DFT results

an isolated pair of neutral Ar and Ca atoms, lowest electronic state found, the interaction energy over the bare nuclei's repulsion; scalar-relativistic r2SCAN (remark: not checked against measurements); ratio of the interatomic potential to the unscreened nuclear Coulomb repulsion at 1.8 Å 0.00213; ratio of the interatomic potential to the unscreened nuclear Coulomb repulsion at 2 Å 0.00116; ratio of the interatomic potential to the unscreened nuclear Coulomb repulsion at 2.2 Å 0.000643; ratio of the interatomic potential to the unscreened nuclear Coulomb repulsion at 2.4 Å 0.000380; ratio of the interatomic potential to the unscreened nuclear Coulomb repulsion at 2.6 Å 0.000248; ratio of the interatomic potential to the unscreened nuclear Coulomb repulsion at 2.8 Å 0.000179
isolated Pd⁰–I⁰ atom pair, unrestricted formalism, lowest electronic state obtained; scalar-relativistic LDA (remark: unlike r2SCAN's); Nα − Nβ at R = 0.4 Å 1
CuAu-type In₀.₅Ga₀.₅As, hydrogen in an interstitial position, alloy with ordered site occupancies, energetically preferred defect structure taken separately for each charge; r²SCAN (remark: not checked against measurements); relaxation volume of the defect with charge +1, electron chemical potential at the VBM 14.8 Å³; ΔV_rel (q = +1, EF = EC) 30.2 Å³; change in formation energy per unit tensile biaxial strain in the (001) plane for charge state +1 with the Fermi level at the valence band maximum -107 meV/%; min. dE_f/dε over orientations (uniaxial stress ∥ [100], tetragonal cell, tensile ε > 0, q = +1, EF = E_VBM) -72 meV/%; max. dE_f/dε over orientations (uniaxial stress ∥ [100], tetragonal cell, tensile ε > 0, q = +1, EF = E_VBM) -33 meV/%
amorphous SiO₂ with 4.1 OH per 100 Å² of surface, reaction O-H* + MoOF4 → O-MoOF3* + HF, in-plane cell area 1.45 nm²; optB88-vdW//r2SCAN+rVV10 (remark: not checked against measurements; one patch of a glass that a learned potential made; the slab has a lower form); reaction energy from the separated reactants to the adsorbed products -0.70 eV; overall energy change of reaction from isolated reactants to isolated products -0.46 eV; ΔE_des (gaseous product) 0.25 eV
gas-phase ion-pair formation e⁻ + WMe → W⁺ + CH3⁻ + e⁻; B2GP-PLYP-D3(BJ)//ωB97X-D3(BJ) (remark: not checked against measurements); thermochemical threshold at 0 K 10.32 eV
SiH3(NMe2) adsorbed on bare RuAl(110), coverage 1.00 per nm², reacted: split into SiC2H7N (on Al and Ru) and 2 × H (on Ru), 2 Si-H bonds opened; vdW-DF2 (remark: the same calculation in r2SCAN+rVV10 missed its lab check; other products may be lower); adsorption energy of the reacted state relative to the gas-phase molecule (negative if exothermic) -1.98 eV
a-InGaO (In:Ga = 2:1), In atom (bonded to 6 O; 3.83 Å from the defect) at interstitial H (charge -1; as a hydroxyl; nearest metals Ga at 2.3 Å, In at 2.6 Å, Ga at 2.7 Å, In at 3.0 Å and Ga at 3.5 Å); LAK on r2SCAN geometries (remark: such values missed their lab check, which had only other elements; a learned potential made the glass; it may ionize in a larger cell; metals trap two of the electrons, and in HSE06 such forms are almost never as stable as charge +1; includes a lasting rearrangement of the glass); ¹¹⁵In quadrupolar coupling constant C_Q -155 MHz
Cu(111) (clean surface), inhibitor layer of pivalic acid (bound by tBuCOOH → C5H9O2* + ½ H2), in-plane cell area 1.48 nm²; optB88-vdW//r2SCAN+rVV10 (remark: r2SCAN+rVV10 missed its lab check on layers' densities and losses); stepwise reaction energy per added molecule for a coverage increase from 0 to 0.7 molecules/nm² -0.78 eV; stepwise reaction energy per added molecule for a coverage increase from 0.7 to 1.3 molecules/nm² -0.89 eV; stepwise reaction energy per added molecule for a coverage increase from 1.3 to 2 molecules/nm² -0.99 eV; stepwise reaction energy per added molecule for a coverage increase from 2 to 2.7 molecules/nm² -1.13 eV; stepwise reaction energy per added molecule for a coverage increase from 2.7 to 3.4 molecules/nm² -0.68 eV; stepwise reaction energy per added molecule for a coverage increase from 3.4 to 4 molecules/nm² 0.47 eV
gaseous WO2I2, name: diiododioxotungsten; ωB97M-V//ωB97X-D3(BJ); energy of the relaxed cation relative to the cation at the neutral geometry -0.15 eV; change in anion energy upon geometry optimization from the neutral structure -0.48 eV
the reaction chain-C6* → 2 CCC* on Si-terminated tetragonal WSi2(112), chain-C6: a chain of bare carbon atoms; rev-vdW-DF2 (remark: this method missed its lab check); activation barrier relative to the adsorbed reactant 2.54 eV
bixbyite In₂O₃ [No. 206], oxygen–oxygen defect pair (Oᵢ–Oᵢ), charge +1, spin 1/2, about C1 symmetry, nucleus: In with 6 O at 2.13 to 2.24 Å, 4.89 Å from the atom with the most spin; r2SCAN on HSE06 geometries (remark: the isotropic part lacks core polarization); A_iso(¹¹⁵In) -7.26 MHz; anisotropic ¹¹⁵In hyperfine interaction constant b (A∥ = a + 2b) 0.70 MHz
magnesium oxide MgO, silver in an interstitial position; G0W0@r2SCAN + r2SCAN relaxation energies (remark: a lower state may be missing; less sure for a partly filled d or f shell; an unsure finite-size correction; the carriers may be the host's own; a charge may not be stable; the host's gap may be too narrow; not converged with the cell's size; not checked against measurements); (3+/2+) defect level above the top of the valence band 0.67 eV
amorphous InGaZnO4 of low density (4.75 g/cm³), O atom (bonded to 2 In and 1 Ga at 1.88 to 2.20 Å), defect-free, quenched sample 2; r2SCAN with semicore states (remark: such values missed their lab check; a learned potential made the glass); electric quadrupole coupling constant C_Q of the O-17 nucleus 5.12 MHz
monoclinic HfO₂ [No. 14], magnesium substitutional on hafnium; HSE (remark: the host's gap may be too narrow); (0/2-) defect level above the top of the valence band 1.31 eV; (0/2-) defect level below the bottom of the conduction band 4.37 eV
structurally distorted (100)-oriented cubic TaN with a bare surface, surface Ta atom (bonded to 5 N, and to F of the adsorbate; 0.5 Å below the adsorbate-free surface's top heavy atom; one of 4 alike) beside reacted SF6 (split into F2S (on Ta) and 4 × F (on Ta)), adsorbed at a surface density of 0.65 × 10¹⁴ per cm²; RPBE ΔSCF on r2SCAN+rVV10 geometries (remark: its lab check passed, but had no case like this; the thin slab distorts; the surface is metastable, as it has a lower form; the slab is probably too thin, so it may be 0.4 eV off; its calibration, in a metal, may not carry over; other products may be lower); Ta 4f7/2 binding energy (referenced to the Fermi level, calibrated to one measured line) 24.15 eV
polar orthorhombic (Pca2_1) ZrO₂, Al on 3.12% of cation sites, Ga on 3.12% of cation sites, compensating O vacancies on 1.56% of O sites, zero pressure, one Zr₃₀AlGaO₆₃ SQS; r²SCAN (remark: not checked against measurements); a-axis lattice parameter 5.279 Å; cell parameter b 5.058 Å; lattice constant c 5.087 Å
rutile-phase TiO₂ containing 1 Zn and 1 W in place of Ti atoms per 8 formula units, most stable of the configurations tested, unstressed P1 structure, axes as in ideal rutile with a ≤ b; GGA-PBEsol (remark: not checked against measurements; functionals give different space groups); cell length a 4.625 Å; unit-cell edge length b 4.625 Å; lattice parameter c 2.966 Å; V/Z 31.72 Å³; maximum angular distortion of the unit cell from 90° 0.9 degrees
gaseous titanium tetraiodide (TiI4), I atom (bonded to Ti; one of 4 alike), isolated molecular species; HSE06 ΔSCF on r2SCAN+rVV10 geometries; binding energy Eb of the iodine 3d5/2 level with respect to the vacuum level on a scale anchored to one measured peak 626.20 eV; I 3d5/2 core-level shift (CLS) from the line of I bound to H in gas-phase HI -1.36 eV
Si, iridium in an interstitial position, charge 0, spin 1/2, about Cs symmetry, nucleus: Si with 4 Si at 2.36 to 2.37 Å, 5.95 Å from the atom with the most spin, mean of 2 alike; PBEsol on HSE06 geometries; Voronoi spin population of the atom 0.014 electrons
ferroelectric o-phase (Pca21) Hf₀.₅Zr₀.₅O₂ (001) layer between two grounded Rh (110) contacts, 8 cation layers, ordered cation arrangement, fcc rhodium pseudomorphic to the film, single ferroelectric domain, abrupt junctions, P relative to centrosymmetric cubic fluorite; PBEsol with a finer k-mesh on r2SCAN+rVV10 geometries (remark: the same calculation in r2SCAN+rVV10 missed its lab check; includes any change in the interface's bonding); n-type SBH difference between polarization states (away from minus toward the electrode) -0.11 eV
zinc-blende Si₀.₅Ge₀.₅, boron–vacancy defect pair (B_Ge–V_Si), an ordered alloy, charge -1, spin 1, about C3v symmetry, nucleus: Ge with 4 Si at 2.40 to 2.41 Å, 4.08 Å from the atom with the most spin, mean of 3 alike; HSE (remark: the ground state is unsure); Voronoi spin population of the atom 0.025 electrons; s-orbital spin population in the atom's PAW sphere 0.003 electrons; p contribution to the site's PAW-sphere spin magnetisation 0.014 electrons; d contribution to the site's PAW-sphere spin magnetisation 0.001 electrons
electron-induced dipolar dissociation of gaseous GeBr₃ into Br⁻ and GeBr₂⁺; ωB97M-V//ωB97X-D3(BJ) (remark: not checked against measurements); thermochemical threshold at 0 K 7.78 eV
amorphous In-Ga-Zn oxide (In:Ga:Zn = 3:1:2), O atom (neighbours Zn at 1.89 Å (which has 4 O), In at 2.05 Å (4 O), In at 2.08 Å (5 O); 3.48 Å from the defect) at interstitial H (charge -1; as H on metal; nearest metals Zn at 1.7 Å, In at 2.0 Å, Ga at 2.9 Å, Zn at 2.9 Å and Zn at 3.2 Å); LAK on r2SCAN geometries (remark: such values missed their lab check; a learned potential made the glass; usually not the lowest form at this charge); electric quadrupole coupling constant C_Q of the O-17 nucleus 5.98 MHz; electric-field-gradient (EFG) asymmetry η 0.15
the fcc Rh(111) / 4 atomic planes of CsCl-type NiAl(110) / fcc Rh(111) junction, listed from the bottom up, matched at 13:7:13 surface cells, strained by up to 1%, close-packed rows parallel, the two leads twinned; r²SCAN (remark: this method missed its lab check; an idealized interface; it has moments that may be an artifact); Wad between the NiAl and the upper Rh 4.14 J/m2
gas-phase reaction GaEt2 → GaEt + Et; PBE0-D3(BJ); interatomic distance from gallium to the carbon atom of the leaving ligand in the reactant 2.000 Å; Σ(Wiberg-Mayer bond orders) to the leaving ligand 0.90; relaxed force constant of the dissociating bond 181 N/m; q_Bader(LG), reactant (LG = leaving group) -0.39 e; ΔE_elec for dissociation into unrelaxed fragments 173 kJ mol⁻¹
isolated Tc⁰–Pd⁰ atom pair, head-on impact, CM-frame energies, lowest electronic state obtained; scalar-relativistic MP2 (remark: not checked against measurements; less sure, as one determinant describes the pair poorly; far from CCSD(T), as second order isn't enough); distance of closest approach at 3 eV 1.773 Å
aqueous cleavage of the Si-O bond of Si(OH)-O at a bridgehead of the cage Si(OSiH2O)3SiH (a cluster model of SiO2) by acid hydrolysis with H3O⁺, 3 additional explicit H₂O, etchant at 1 mol L⁻¹, associative reaction path; r2SCAN-D4/SMD//B3LYP-D4 (remark: this method missed its lab check; probably too high, as the hydronium must stay beside the bond); Gibbs free energy barrier at 25 °C (largest rise from the reactants or any preceding minimum) 88.0 kJ mol⁻¹; log10 k (Eyring, per bond, k in s⁻¹, 25 °C, 1 M etchant) -2.6
amorphous In-Ga-Zn-O (In:Ga:Zn = 10:1:1), In atom (bonded to 5 O; 3.09 Å from the defect) at interstitial H (charge -1; as a hydroxyl; nearest metals In at 2.6 Å, Ga at 2.7 Å, In at 2.7 Å, In at 3.1 Å and Zn at 3.2 Å); HSE06 on r2SCAN geometries (remark: such values missed their lab check, which had only other elements; a learned potential made the glass; metals trap two of the electrons, and in HSE06 such forms are almost never as stable as charge +1; includes a lasting rearrangement of the glass); ¹¹⁵In quadrupolar coupling constant C_Q 152 MHz
gas-phase reaction Hf(CH3)2Cp2 + cyclo[NHSiH2NHSiH2] → Hf(NHSiH2NHSiH2(cyclo[CHCHCHCHCH]))(CH3)2Cp, second reactant: a molecular model of a silazane ring of two Si; surface modeled: silicon nitride; r2SCAN-D4//ωB97X-D3(BJ) (remark: not checked against measurements; the new group bends back onto the metal, which a surface may not allow; a structure keeps a stray imaginary mode); reaction enthalpy ΔHr (298 K) 3.7 kJ mol⁻¹
the reaction CH3CH(CH2)OH* → CH3C(CH2)OH* + H* on Co(0001); r2SCAN+rVV10//rev-vdW-DF2 (remark: not checked against measurements); energy of reaction with all species adsorbed separately -0.42 eV
aqueous cleavage of the Si-O bond of Si((CH2)3NH2)(OH)2-OSiH3 (a cluster model of a low-k film or a silane's monolayer) by HF with H3O⁺, 3 more waters included explicitly, 1 mol dm⁻³ etchant with its components already associated, proceeds associatively; ωB97M-V/C-PCM//B3LYP-D4 (remark: this method missed its lab check; in ωB97M-V/SMD it lies below a neighboring minimum, so is no barrier from that side); G(TS2) − G(separated reactants) for H transfer at 25 °C -26.9 kJ mol⁻¹
aqueous [InCl₂(OH)(H₂O)₃] (oct, singlet) → [InCl₂(OH)(H₂O)₂] (TBP, singlet) conversion, balanced with H2O(l); r2SCAN-D4/SMD//B3LYP-D4 with no outer waters (remark: not checked against measurements); Gibbs energy change under standard-state conditions at 25 °C 2.5 kJ mol⁻¹